Computed values

* V_O–H complex near the o-Hf₀.₅Zr₀.₅O₂(100)/a-SiO₂ interface, 1.8 Å into the orthorhombic Hf0.5Zr0.5O2 from interface 2: hybrid DFT (HSE06) (remark: one site in one model; not checked against measurements) binding energy (positive if bound) relative to interstitial H 6.2 Å into the orthorhombic Hf0.5Zr0.5O2 (Fermi level at the CBM of orthorhombic Hf0.5Zr0.5O2) -0.49 eV